Simulation summary

r2SCAN run on Pt2Ga3 (space group P-3m1) finished: magnetic moment = 0.00 μ_B/atom
the study of a defect (r²SCAN+rVV10, against HSE06's band edges) run on MgCd3Te4 (space group P-43m), point defect O(i) finished: defect formation energy E_f (E_F at midgap, most favorable chemical potentials) = 3.13 eV, midgap interstitial formation energy E_form relative to the elemental phase = -0.95 eV
HSE06+D3 run on Ag2HgSiTeS3 (space group Cm) finished: ΔE_f = -0.33 eV/atom
r2SCAN run on Hf5BN4 (space group I4/m), Ta in dilute solid solution finished: dilute heat of solution of Ta = 0.79 eV, Ta dissolution enthalpy under solute-saturated conditions = 1.18 eV, Ta solute misfit volume ΔV = -3.0 Å^3
HSE06 run on Y2CSe (space group R-3m) finished: calculated smallest valence-to-conduction band separation at the same k-point = 0.84 eV, calculated fundamental gap including spin–orbit effects = 0.28 eV, mass density = 5.57 g cm⁻³, energy relative to competing phases = -49 meV atom⁻¹
r²SCAN+rVV10 run on AgSb7Te16F48 (space group P1) finished: ΔE_f = -1.94 eV/atom
r2SCAN run on ZrIr7 (space group Fm-3m) finished: modulus of rigidity = 202 GPa, Young modulus = 503 GPa
r2SCAN run on MnIr2 (space group Cmmm), spin polarization neglected finished: volume per atom = 13.1 Å^3/atom
r2SCAN run on Lu4GeSe3 (space group I4/mmm), (0 0 1)-oriented surface finished: γ_surf = 0.71 J/m^2
r2SCAN run on La2Mn3CuGe4 (space group P-4m2) finished: incompressibility = 84 GPa
r²SCANh run on Ag4CrIr3(SO4)8 (space group P-1) (remark: the magnetic order is undecided) finished: magnetic moment = 0.06 μ_B/atom
r²SCAN+rVV10 run on CoSb16Si15Te48 (space group R3) (remark: the magnetic order is undecided) finished: max. atomic moment = 1.66 Bohr magnetons, magnetic polarization J = 0.00 T, magnitude of the spin polarisation P at the Fermi energy = 0.00 %, energy advantage of parallel spin alignment over the best alternative arrangement = -1 meV per magnetic atom